Relaxed structures from a DFT study of a Ge dangling bond (backed by two Si and one Ge) near the interface of SiO2 on relaxed Si0.5Ge0.5(001)

They can include metastable forms and reference structures, such as a clean host or a free molecule. Learned potentials proposed many of the starting structures, and made any amorphous part.

A reaction's end (Ge47H4O72Si89), relaxed in r2SCAN:
212
Lattice="11.1006 0 0 0 11.1006 0 0.0499 0.6202 30.3851" pbc="T T T"
O 10.439 5.549 0.127
O 10.956 0.372 0.325
O 5.372 9.191 0.411
O 3.534 10.967 0.448
Ge 6.644 1.165 0.526
Ge 1.686 7.331 0.485
Si 4.698 4.787 0.703
Si 6.618 6.306 0.737
Si 0.967 1.481 0.797
Si 9.932 10.284 0.815
Si 9.523 4.455 0.905
Si 5.855 8.307 1.711
Si 2.712 0.331 1.824
Ge 5.631 2.937 1.919
Si 2.855 5.747 1.878
Ge 0.11 8.576 1.93
Si 8.235 0.17 2.051
Ge 10.979 3.044 2.105
Si 8.197 5.656 2.323
Ge 4.236 7.189 3.23
Ge 4.129 1.596 3.292
Si 1.459 4.389 3.307
Ge 9.734 7.184 3.35
Si 6.982 9.747 3.302
Si 1.537 9.905 3.303
Ge 9.601 1.58 3.459
Si 6.938 4.174 3.55
Ge 5.535 11.186 4.644
Ge 0.04 0.132 4.697
Si 2.79 3 4.708
Ge 0.037 5.725 4.717
Ge 5.513 5.684 4.738
Si 2.862 8.539 4.698
Si 8.374 8.53 4.766
Si 8.329 2.926 4.926
Ge 1.436 1.571 6.094
Si 4.117 4.34 6.143
Ge 1.466 7.132 6.094
Ge 6.997 7.083 6.105
Si 4.165 9.886 6.117
Si 9.732 9.891 6.133
Ge 6.935 1.463 6.155
Si 9.739 4.356 6.154
Ge 0.044 2.98 7.513
Ge 5.549 2.954 7.507
Si 2.771 5.701 7.516
Si 8.348 5.691 7.518
Ge 0.043 8.527 7.512
Ge 5.589 8.528 7.489
Si 2.794 11.246 7.49
Si 8.351 11.213 7.528
Ge 4.136 1.55 8.907
Ge 9.713 1.557 8.885
Si 1.433 4.337 8.911
Si 6.988 4.314 8.893
Ge 4.162 7.111 8.875
Ge 9.703 7.107 8.899
Si 1.45 9.891 8.904
Si 6.987 9.871 8.906
Si 2.796 2.981 10.287
Si 8.359 2.958 10.276
Ge 5.565 5.687 10.267
Ge 11.1 5.67 10.289
Si 2.814 8.516 10.279
Si 8.326 8.513 10.278
Ge 5.583 11.249 10.292
Ge 0.035 11.256 10.288
Si 9.683 9.888 11.623
Ge 1.454 1.586 11.698
Ge 7.005 1.577 11.695
Si 4.156 4.335 11.668
Si 9.696 4.305 11.686
Ge 1.446 7.073 11.651
Ge 6.969 7.099 11.679
Si 4.177 9.876 11.667
Si 8.325 5.668 13.044
Ge 11.094 8.513 12.951
Si 2.855 11.266 13.039
Ge 11.113 2.977 13.111
Ge 5.612 3.053 13.068
Si 2.77 5.639 13.076
Ge 5.54 8.499 13.089
Si 8.365 11.23 13.058
Si 1.395 9.889 14.272
Ge 4.264 1.587 14.435
Ge 9.735 7.055 14.365
Si 7.026 9.835 14.426
Ge 9.681 1.567 14.485
Si 1.454 4.278 14.547
Si 6.958 4.435 14.535
Ge 4.075 7.072 14.47
Si 2.621 8.51 15.722
Si 8.39 8.447 15.776
Ge 0.074 11.214 15.775
Ge 5.714 11.238 15.825
Si 2.818 2.857 15.915
Si 8.349 3.043 15.852
Ge 0.117 5.791 15.917
Ge 5.516 5.826 15.968
H 9.595 5.233 16.419
Ge 3.741 10.246 16.871
Si 1.997 0.838 16.983
Si 10.179 9.412 16.965
Si 0.833 7.784 17.122
Si 7.137 1.566 17.17
Si 4.217 4.259 17.26
Si 6.965 7.285 17.281
Ge 10.025 3.913 17.466
O 8.364 0.926 18.091
O 7.616 6.153 18.239
O 6.404 8.446 18.316
H 3.931 9.847 18.328
Si 5.487 2.626 18.424
O 3.277 5.076 18.382
O 9.79 9.839 18.512
O 1.817 0.729 18.644
O 4.319 1.534 18.813
O 1.061 7.652 18.76
Si 8.814 5.393 19.025
Si 8.905 10.997 19.215
O 9.832 6.574 19.544
Si 2.885 1.537 19.562
O 2.227 2.993 19.624
Si 2.37 4.573 19.635
O 0.893 5.193 19.583
O 6.139 3.096 19.833
Si 0.317 6.682 19.829
Si 6.558 9.077 19.802
O 7.582 10.322 19.864
O 9.844 0.667 20.306
O 5.105 9.591 20.335
O 8.122 4.733 20.354
Si 6.681 4.201 20.865
O 5.573 5.381 20.921
O 7.079 7.957 20.87
O 3.159 1.01 21.05
O 2.997 4.962 21.063
O 3.875 7.397 21.099
O 0.618 7.165 21.336
Si 4.196 5.887 21.581
Si 4.312 8.882 21.567
Si 10.407 11.393 21.787
O 3.019 9.713 22.035
O 9.9 9.879 22.01
O 0.908 11.391 22.042
Si 2.507 11.242 22.236
O 6.833 3.469 22.287
Si 6.838 7.936 22.475
O 5.414 8.684 22.764
O 9.749 1.276 22.876
Si 0.516 6.908 22.924
O 6.847 6.426 23.034
O 4.202 5.789 23.197
O 10.984 5.466 23.278
O 7.999 8.67 23.279
Si 9.528 9.108 23.368
O 1.956 7.052 23.626
O 10.615 7.963 23.601
O 3.048 0.636 23.677
Si 6.507 3.045 23.805
O 5.099 2.273 23.924
Si 9.22 1.972 24.229
O 9.698 3.488 24.183
O 7.609 1.967 24.288
Si 3.195 6.324 24.352
Si 10.068 4.995 24.524
Si 7.137 5.912 24.547
O 9.56 10.052 24.642
Si 3.997 1.417 24.735
O 6.543 4.408 24.7
O 8.737 5.886 24.723
O 2.729 5.061 25.229
O 3.922 7.403 25.304
O 3.07 2.475 25.52
O 9.783 1.292 25.588
O 6.497 6.97 25.601
O 4.678 11.533 25.842
O 10.886 5.074 25.907
Si 10.132 10.845 25.885
O 0.636 10.652 26.019
Si 3.139 3.899 26.261
Si 5.165 7.574 26.326
O 5.242 9.133 26.766
O 4.585 4.174 26.927
Si 4.487 10.531 27.115
O 9.452 10.253 27.232
O 2.895 10.292 27.306
Si 1.424 10.912 27.415
O 2.131 3.873 27.497
Si 10.608 5.035 27.49
O 1.36 1.389 27.7
O 4.941 6.687 27.662
O 9.103 5.549 27.818
O 10.795 3.52 28.078
Si 5.142 5.136 28.098
O 6.693 4.707 28.25
O 0.568 6.052 28.186
Si 1.171 2.867 28.291
O 5.006 11.146 28.54
Si 10.142 9.699 28.586
O 0.606 10.162 28.595
O 10.191 8.101 28.747
Si 7.967 5.393 28.955
Si 0.16 7.05 29.398
O 4.4 4.959 29.527
O 7.44 6.793 29.631
H 7.416 2.3 29.675
O 1.587 2.846 29.845
O 9.317 10.322 29.822
O 8.575 4.44 30.137
Si 5.049 11.266 30.18
H 2.767 8.95 30.353

A reaction's end (Ge47H4O72Si89), relaxed in r2SCAN:
212
Lattice="11.1006 0 0 0 11.1006 0 0.0499 0.6202 30.3851" pbc="T T T"
O 10.447 5.532 0.107
O 10.955 0.37 0.326
O 5.369 9.191 0.414
Ge 6.645 1.164 0.527
Ge 1.684 7.327 0.474
O 3.53 10.969 0.45
Si 4.699 4.782 0.707
Si 6.618 6.304 0.735
Si 0.962 1.479 0.809
Si 9.929 10.283 0.813
Si 9.526 4.451 0.898
Si 5.857 8.306 1.711
Si 2.712 0.331 1.829
Ge 5.636 2.936 1.922
Si 2.855 5.747 1.874
Ge 0.112 8.574 1.923
Si 8.237 0.17 2.052
Ge 10.977 3.045 2.11
Si 8.203 5.657 2.315
Ge 4.24 7.187 3.227
Ge 4.134 1.595 3.293
Si 1.464 4.388 3.305
Ge 9.74 7.181 3.346
Si 6.986 9.745 3.301
Si 1.54 9.901 3.3
Ge 9.604 1.577 3.461
Si 6.948 4.174 3.547
Ge 5.543 11.185 4.643
Ge 0.049 0.131 4.695
Si 2.798 3.001 4.707
Ge 0.045 5.725 4.715
Ge 5.522 5.684 4.733
Si 2.869 8.538 4.696
Si 8.383 8.53 4.763
Si 8.336 2.927 4.925
Ge 1.446 1.57 6.091
Si 4.128 4.341 6.139
Ge 1.475 7.132 6.09
Ge 7.007 7.082 6.103
Si 4.175 9.885 6.114
Si 9.742 9.89 6.129
Ge 6.944 1.464 6.152
Si 9.75 4.354 6.152
Ge 0.056 2.978 7.512
Ge 5.563 2.957 7.503
Si 2.781 5.702 7.511
Si 8.363 5.692 7.514
Ge 0.057 8.529 7.509
Ge 5.6 8.529 7.486
Si 2.807 11.248 7.487
Si 8.364 11.215 7.522
Ge 4.154 1.552 8.902
Ge 9.728 1.552 8.884
Si 1.446 4.338 8.907
Si 7.006 4.315 8.888
Ge 4.171 7.113 8.87
Ge 9.721 7.107 8.895
Si 1.465 9.893 8.901
Si 7.004 9.873 8.9
Si 2.815 2.985 10.279
Si 8.381 2.961 10.271
Ge 0.02 5.674 10.289
Ge 5.581 5.691 10.255
Si 2.826 8.517 10.278
Si 8.346 8.517 10.271
Ge 0.053 11.253 10.291
Ge 5.603 11.251 10.285
Si 9.712 9.873 11.629
Ge 1.474 1.592 11.691
Ge 7.03 1.577 11.687
Si 4.176 4.34 11.657
Si 9.718 4.306 11.685
Ge 1.462 7.078 11.659
Ge 6.984 7.105 11.662
Si 4.195 9.879 11.658
Ge 5.628 3.051 13.05
Si 8.333 5.674 13.024
Ge 11.098 8.486 12.984
Si 8.391 11.226 13.046
Si 2.871 11.265 13.028
Ge 0.061 3.001 13.109
Si 2.808 5.652 13.071
Ge 5.566 8.508 13.077
Si 1.422 9.882 14.268
Ge 4.282 1.59 14.418
Ge 9.729 7.01 14.397
Si 7.05 9.842 14.417
Ge 9.727 1.563 14.457
Si 6.969 4.439 14.505
Ge 4.108 7.091 14.468
Si 1.478 4.338 14.556
Si 2.655 8.522 15.727
Si 8.386 3.067 15.8
Si 8.41 8.456 15.766
Ge 0.116 11.216 15.774
Ge 5.744 11.258 15.801
Si 2.846 2.874 15.894
Ge 0.031 5.73 15.964
Ge 5.539 5.82 15.959
Si 10.217 9.403 16.945
Ge 3.786 10.261 16.856
Si 2.047 0.855 16.981
Si 7.163 1.585 17.132
Ge 10.353 3.656 17.13
Si 0.86 7.748 17.082
Si 4.222 4.275 17.259
Si 7.01 7.258 17.259
O 8.359 0.908 18.067
O 7.75 6.109 18.17
O 6.42 8.359 18.34
H 3.991 9.884 18.317
Si 5.551 2.692 18.413
O 3.26 5.073 18.383
O 9.815 9.834 18.492
O 1.907 0.743 18.646
H 9.49 4.386 18.681
O 1.087 7.688 18.742
O 4.392 1.653 18.948
Si 8.909 10.982 19.183
Si 8.769 5.582 19.283
O 0.833 5.228 19.517
Si 2.911 1.591 19.594
O 2.176 3.015 19.634
Si 2.31 4.595 19.611
O 9.846 6.724 19.642
O 6.372 3.238 19.714
Si 0.357 6.745 19.831
Si 6.561 9.052 19.797
O 7.592 10.288 19.831
O 9.831 0.656 20.289
O 5.11 9.581 20.322
O 8.044 5.025 20.608
Si 6.634 4.274 20.911
O 5.441 5.355 20.913
O 7.069 7.941 20.885
O 3.13 1.071 21.094
O 2.871 5.022 21.06
O 3.829 7.425 21.108
O 0.699 7.17 21.346
Si 4.093 5.907 21.589
Si 4.297 8.903 21.559
Si 10.378 11.384 21.774
O 3.014 9.748 22.018
O 9.856 9.874 21.999
O 0.877 11.377 22.043
Si 2.478 11.264 22.247
O 6.729 3.45 22.28
Si 6.807 7.934 22.489
O 5.393 8.701 22.76
O 9.714 1.27 22.857
Si 0.514 6.909 22.928
O 6.782 6.423 23.046
O 4.132 5.788 23.199
O 10.979 5.462 23.261
O 7.97 8.658 23.299
Si 9.5 9.104 23.361
O 10.579 7.95 23.568
O 3 0.634 23.704
O 1.92 7.076 23.69
Si 6.462 3.037 23.815
O 5.059 2.267 23.95
Si 9.193 1.969 24.21
O 9.673 3.485 24.152
O 7.581 1.967 24.269
Si 3.165 6.329 24.383
Si 10.051 4.988 24.501
Si 7.115 5.908 24.552
O 9.563 10.044 24.636
O 6.522 4.403 24.703
O 8.719 5.882 24.691
Si 3.958 1.409 24.759
O 2.708 5.061 25.257
O 3.922 7.397 25.318
O 3.039 2.472 25.546
O 9.754 1.29 25.57
O 6.495 6.963 25.619
O 10.86 5.057 25.89
Si 10.12 10.848 25.88
O 4.653 11.523 25.852
O 0.625 10.672 26.022
Si 3.126 3.897 26.283
Si 5.162 7.568 26.344
O 5.232 9.127 26.782
O 4.58 4.168 26.931
Si 4.471 10.524 27.128
O 9.44 10.253 27.226
O 2.878 10.286 27.318
Si 1.411 10.918 27.423
O 2.128 3.88 27.526
Si 10.595 5.034 27.477
O 1.353 1.393 27.717
O 4.935 6.678 27.677
O 9.09 5.546 27.807
O 10.788 3.525 28.077
Si 5.138 5.124 28.106
O 0.554 6.064 28.155
Si 1.161 2.871 28.307
O 6.689 4.697 28.251
O 4.996 11.145 28.546
Si 10.126 9.699 28.584
O 0.59 10.161 28.594
O 10.176 8.102 28.748
Si 7.962 5.387 28.954
Si 0.155 7.05 29.383
O 4.397 4.945 29.535
O 7.436 6.788 29.626
H 7.415 2.291 29.672
O 9.306 10.328 29.82
O 1.576 2.853 29.859
O 8.574 4.435 30.133
Si 5.046 11.267 30.186
H 2.765 8.947 30.338

A reaction's end (Ge47H4O72Si89), relaxed in r2SCAN:
212
Lattice="11.1006 0 0 0 11.1006 0 0.0499 0.6202 30.3851" pbc="T T T"
O 10.439 5.542 0.124
O 10.955 0.37 0.325
O 5.37 9.189 0.412
O 3.533 10.966 0.446
Ge 6.643 1.162 0.528
Ge 1.684 7.327 0.486
Si 4.697 4.784 0.704
Si 6.617 6.303 0.738
Si 0.964 1.48 0.799
Si 9.93 10.282 0.812
Si 9.523 4.451 0.905
Si 5.853 8.305 1.711
Si 2.711 0.329 1.823
Ge 5.629 2.934 1.92
Si 2.853 5.744 1.879
Ge 0.107 8.573 1.929
Si 8.234 0.166 2.052
Ge 10.976 3.041 2.107
Si 8.196 5.652 2.323
Ge 4.235 7.186 3.231
Ge 4.127 1.593 3.293
Si 1.458 4.385 3.308
Si 6.98 9.744 3.303
Si 1.535 9.902 3.302
Ge 9.733 7.179 3.351
Ge 9.6 1.576 3.461
Si 6.937 4.17 3.551
Ge 5.533 11.182 4.646
Ge 0.04 0.128 4.698
Si 2.788 2.996 4.71
Ge 0.036 5.721 4.719
Ge 5.512 5.681 4.739
Si 2.86 8.536 4.699
Si 8.372 8.527 4.768
Si 8.327 2.923 4.927
Ge 1.434 1.567 6.097
Si 4.116 4.337 6.144
Ge 1.464 7.129 6.095
Ge 6.995 7.08 6.108
Si 4.163 9.882 6.119
Si 9.731 9.887 6.134
Ge 6.934 1.46 6.156
Si 9.738 4.351 6.158
Ge 0.042 2.972 7.519
Ge 5.549 2.953 7.508
Si 2.768 5.697 7.516
Si 8.348 5.689 7.521
Ge 0.042 8.525 7.514
Ge 5.586 8.524 7.493
Si 2.793 11.243 7.494
Si 8.35 11.21 7.528
Ge 4.137 1.548 8.909
Ge 9.712 1.546 8.893
Si 1.431 4.334 8.913
Si 6.989 4.311 8.894
Ge 4.155 7.107 8.878
Ge 9.703 7.106 8.902
Si 1.448 9.888 8.908
Si 6.987 9.869 8.907
Si 2.796 2.979 10.288
Si 8.361 2.956 10.277
Ge 5.562 5.684 10.267
Ge 11.101 5.669 10.293
Si 2.807 8.51 10.285
Si 8.327 8.514 10.281
Ge 0.034 11.245 10.303
Ge 5.584 11.246 10.293
Si 9.687 9.87 11.645
Ge 1.452 1.588 11.701
Ge 7.009 1.576 11.694
Si 4.153 4.335 11.669
Si 9.698 4.301 11.689
Ge 1.439 7.07 11.666
Ge 6.965 7.101 11.673
Si 4.175 9.873 11.664
Si 8.315 5.665 13.034
Ge 11.073 8.476 12.994
Si 2.847 11.257 13.034
Ge 0.033 2.998 13.119
Ge 5.603 3.042 13.063
Si 2.774 5.64 13.082
Ge 5.542 8.502 13.086
Si 8.371 11.235 13.062
Si 1.392 9.879 14.273
Ge 4.258 1.576 14.429
Ge 9.709 6.998 14.414
Si 7.027 9.84 14.42
Ge 9.706 1.571 14.478
Si 6.94 4.443 14.516
Ge 4.075 7.083 14.469
Si 1.455 4.315 14.572
Si 2.625 8.515 15.729
Si 8.322 3.03 15.809
Si 8.386 8.457 15.773
Ge 0.082 11.21 15.778
Ge 5.712 11.236 15.819
Si 2.826 2.861 15.903
Ge 0.054 5.738 15.97
Ge 5.513 5.834 15.965
Ge 3.747 10.247 16.87
Si 2.009 0.84 16.981
Si 10.19 9.402 16.959
Si 0.836 7.753 17.095
Si 7.132 1.558 17.159
Ge 9.817 4.156 17.333
Si 4.22 4.259 17.253
Si 6.952 7.313 17.271
H 10.808 3.086 17.812
O 8.364 0.916 18.072
O 7.628 6.194 18.233
O 6.377 8.459 18.314
H 3.936 9.862 18.331
Si 5.495 2.631 18.418
O 3.271 5.071 18.372
O 9.793 9.832 18.506
O 1.825 0.735 18.643
O 1.058 7.656 18.745
O 4.324 1.552 18.829
Si 8.798 5.46 19.069
Si 8.906 10.995 19.201
O 0.866 5.19 19.532
Si 2.884 1.546 19.566
O 2.216 2.999 19.627
Si 2.35 4.58 19.617
O 9.828 6.611 19.595
O 6.177 3.103 19.813
Si 0.327 6.69 19.82
Si 6.545 9.09 19.799
O 7.582 10.324 19.855
O 9.841 0.667 20.295
O 5.099 9.613 20.341
O 8.107 4.777 20.376
Si 6.669 4.209 20.866
O 5.541 5.369 20.909
O 7.06 7.961 20.863
O 2.955 4.996 21.047
O 3.152 1.022 21.056
O 3.876 7.412 21.094
O 0.662 7.145 21.329
Si 4.172 5.895 21.571
Si 4.306 8.896 21.569
Si 10.399 11.394 21.777
O 3.009 9.721 22.035
O 9.9 9.877 21.996
O 0.899 11.401 22.041
Si 2.498 11.251 22.237
O 6.819 3.472 22.284
Si 6.827 7.943 22.47
O 5.408 8.696 22.765
O 9.729 1.27 22.866
Si 0.524 6.897 22.916
O 6.832 6.432 23.027
O 4.184 5.786 23.186
O 10.994 5.454 23.27
O 7.994 8.674 23.267
Si 9.527 9.102 23.352
O 1.95 7.057 23.641
O 10.603 7.946 23.569
O 3.039 0.639 23.681
Si 6.497 3.049 23.805
O 5.09 2.276 23.924
Si 9.213 1.968 24.223
O 9.705 3.48 24.181
O 7.602 1.976 24.286
Si 3.192 6.323 24.353
Si 10.07 4.989 24.514
Si 7.135 5.915 24.538
O 9.574 10.035 24.632
Si 3.991 1.417 24.738
O 6.533 4.415 24.695
O 8.736 5.88 24.699
O 2.73 5.06 25.232
O 3.931 7.398 25.298
O 3.066 2.475 25.526
O 9.771 1.279 25.578
O 6.506 6.975 25.597
O 4.676 11.532 25.841
O 10.88 5.079 25.902
Si 10.133 10.835 25.877
O 0.638 10.656 26.016
Si 3.138 3.898 26.265
Si 5.172 7.574 26.323
O 5.242 9.133 26.764
O 4.585 4.172 26.929
Si 4.486 10.53 27.114
O 9.453 10.242 27.223
O 2.894 10.292 27.306
Si 1.424 10.913 27.414
O 2.131 3.875 27.502
Si 10.604 5.036 27.486
O 1.359 1.39 27.702
O 4.947 6.685 27.658
O 9.1 5.549 27.816
O 10.793 3.52 28.071
Si 5.143 5.134 28.098
O 0.565 6.053 28.182
Si 1.168 2.868 28.292
O 6.693 4.702 28.251
O 5.006 11.143 28.54
Si 10.141 9.696 28.582
O 0.605 10.161 28.591
O 10.188 8.1 28.75
Si 7.966 5.39 28.956
Si 0.158 7.047 29.397
O 4.399 4.961 29.527
O 7.438 6.789 29.632
H 7.417 2.296 29.677
O 1.58 2.848 29.846
O 9.316 10.325 29.815
O 8.575 4.436 30.136
Si 5.048 11.264 30.18
H 2.763 8.948 30.351

A reaction's end (Ge47H4O72Si89), relaxed in r2SCAN:
212
Lattice="11.1006 0 0 0 11.1006 0 0.0499 0.6202 30.3851" pbc="T T T"
O 10.443 5.541 0.127
O 10.954 0.372 0.327
O 5.369 9.191 0.413
O 3.531 10.967 0.448
Ge 6.64 1.165 0.529
Ge 1.684 7.329 0.487
Si 4.696 4.786 0.707
Si 6.617 6.305 0.739
Si 0.963 1.482 0.803
Si 9.929 10.284 0.811
Si 9.523 4.452 0.908
Si 5.852 8.307 1.712
Si 2.709 0.33 1.825
Ge 5.627 2.936 1.922
Si 2.852 5.745 1.882
Ge 0.105 8.574 1.929
Si 8.232 0.168 2.052
Ge 10.974 3.042 2.112
Si 8.195 5.654 2.324
Ge 4.234 7.188 3.232
Ge 4.125 1.594 3.295
Si 1.457 4.388 3.311
Si 6.979 9.746 3.304
Si 1.532 9.903 3.302
Ge 9.731 7.181 3.353
Ge 9.597 1.577 3.463
Si 6.935 4.172 3.551
Ge 5.532 11.184 4.647
Ge 0.037 0.129 4.699
Si 2.787 2.997 4.711
Ge 0.034 5.723 4.722
Ge 5.51 5.682 4.739
Si 2.858 8.538 4.699
Si 8.37 8.528 4.769
Si 8.324 2.924 4.927
Ge 1.432 1.568 6.096
Si 4.114 4.339 6.144
Ge 1.463 7.133 6.096
Ge 6.993 7.081 6.108
Si 4.161 9.884 6.119
Si 9.729 9.889 6.135
Ge 6.932 1.462 6.158
Si 9.733 4.352 6.157
Ge 0.035 2.971 7.516
Ge 5.547 2.955 7.509
Si 2.766 5.699 7.516
Si 8.347 5.692 7.522
Ge 0.041 8.528 7.516
Ge 5.583 8.524 7.492
Si 2.79 11.244 7.493
Si 8.348 11.21 7.529
Ge 9.711 1.543 8.896
Ge 4.134 1.55 8.906
Si 1.421 4.336 8.906
Si 6.988 4.314 8.895
Ge 4.154 7.109 8.879
Ge 9.702 7.109 8.903
Si 1.447 9.891 8.912
Si 6.985 9.866 8.905
Si 2.783 2.98 10.275
Si 8.362 2.958 10.276
Ge 5.563 5.688 10.268
Ge 11.1 5.673 10.293
Si 2.804 8.511 10.287
Si 8.326 8.515 10.284
Ge 0.032 11.244 10.311
Ge 5.58 11.242 10.287
Si 4.13 4.343 11.648
Ge 1.45 1.594 11.703
Ge 7.006 1.57 11.684
Si 9.697 4.305 11.688
Ge 1.435 7.074 11.67
Ge 6.969 7.103 11.679
Si 4.175 9.874 11.665
Si 9.688 9.864 11.655
Ge 5.562 3.025 13.018
Si 8.318 5.664 13.041
Ge 11.063 8.456 13.014
Si 2.84 11.253 13.033
Ge 0.052 3.026 13.121
Si 2.774 5.648 13.085
Ge 5.547 8.508 13.088
Si 8.373 11.24 13.062
Si 1.388 9.874 14.274
Ge 4.245 1.576 14.424
Si 7.038 9.842 14.425
Ge 9.741 1.573 14.464
Si 6.875 4.433 14.455
Ge 9.716 6.967 14.459
Ge 4.079 7.092 14.47
Si 1.454 4.347 14.593
Si 8.227 2.963 15.71
Si 2.635 8.526 15.733
Si 8.391 8.454 15.78
Ge 0.087 11.21 15.786
Ge 5.715 11.246 15.808
Si 2.82 2.866 15.899
Ge 5.515 5.828 15.959
Ge 0.047 5.71 16.057
H 8.903 4.193 16.445
Ge 3.752 10.263 16.871
Si 2.008 0.853 16.986
Si 10.201 9.397 16.962
Si 0.852 7.756 17.099
Si 7.12 1.552 17.185
Si 4.219 4.26 17.246
Si 6.987 7.272 17.271
Ge 10.222 3.914 17.649
O 8.355 0.9 18.073
O 7.693 6.124 18.172
O 6.399 8.394 18.332
H 3.961 9.876 18.327
Si 5.494 2.65 18.433
O 3.269 5.077 18.362
O 9.811 9.834 18.508
O 1.832 0.738 18.648
O 1.078 7.673 18.753
O 4.327 1.572 18.851
Si 8.864 5.436 19.062
Si 8.911 10.983 19.201
O 0.859 5.201 19.513
Si 2.88 1.56 19.573
O 2.202 3.01 19.618
Si 2.348 4.59 19.607
O 9.832 6.648 19.612
O 6.195 3.128 19.813
Si 0.33 6.714 19.822
Si 6.558 9.06 19.802
O 7.589 10.299 19.846
O 9.835 0.663 20.298
O 5.11 9.596 20.331
O 8.114 4.818 20.387
Si 6.684 4.238 20.869
O 5.537 5.381 20.911
O 7.069 7.95 20.883
O 2.949 5.006 21.037
O 3.14 1.047 21.067
O 3.867 7.417 21.102
O 0.69 7.136 21.334
Si 4.167 5.9 21.571
Si 4.308 8.9 21.565
Si 10.394 11.388 21.78
O 3.015 9.735 22.024
O 9.894 9.87 21.994
O 0.894 11.395 22.046
Si 2.494 11.259 22.24
O 6.819 3.493 22.287
Si 6.823 7.945 22.486
O 5.404 8.704 22.767
O 9.723 1.263 22.867
Si 0.53 6.891 22.919
O 6.819 6.437 23.047
O 4.171 5.78 23.184
O 11.006 5.445 23.273
O 7.987 8.681 23.286
Si 9.524 9.096 23.352
O 10.592 7.931 23.558
O 3.036 0.641 23.685
O 1.947 7.066 23.66
Si 6.494 3.057 23.803
O 5.088 2.281 23.922
Si 9.208 1.966 24.222
O 9.71 3.474 24.181
O 7.598 1.979 24.281
Si 3.193 6.325 24.359
Si 10.075 4.984 24.513
Si 7.137 5.914 24.552
O 9.595 10.029 24.632
Si 3.991 1.421 24.739
O 6.532 4.414 24.706
O 8.74 5.874 24.696
O 2.73 5.065 25.241
O 3.945 7.397 25.297
O 3.067 2.478 25.529
O 9.762 1.275 25.579
O 6.518 6.972 25.619
O 4.676 11.534 25.842
O 10.881 5.073 25.904
Si 10.137 10.835 25.878
O 0.642 10.667 26.021
Si 3.139 3.9 26.271
Si 5.178 7.574 26.331
O 5.245 9.134 26.768
O 4.586 4.172 26.934
Si 4.488 10.532 27.116
O 9.456 10.238 27.222
O 2.896 10.293 27.31
Si 1.426 10.916 27.421
O 2.131 3.876 27.507
Si 10.604 5.035 27.487
O 1.365 1.391 27.716
O 4.943 6.687 27.666
O 9.1 5.548 27.817
O 10.793 3.52 28.075
Si 5.142 5.135 28.103
O 0.565 6.053 28.182
Si 1.17 2.871 28.299
O 6.692 4.704 28.256
O 5.007 11.147 28.541
Si 10.141 9.695 28.584
O 0.605 10.158 28.593
O 10.188 8.099 28.755
Si 7.967 5.391 28.958
Si 0.159 7.047 29.399
O 4.397 4.961 29.531
O 7.44 6.791 29.634
H 7.411 2.306 29.68
O 9.315 10.328 29.815
O 1.579 2.856 29.855
O 8.576 4.438 30.139
Si 5.047 11.267 30.181
H 2.764 8.95 30.355
